Calculated properties

Q: What does r2SCAN+D3(BJ)-ATM give for a neutral Zn vacancy (site 2 of 3) in Zn6S5Te (C2) (36-atom cell, from the pure elements)?
A: The ΔE$_{f}$ is 4.13 eV.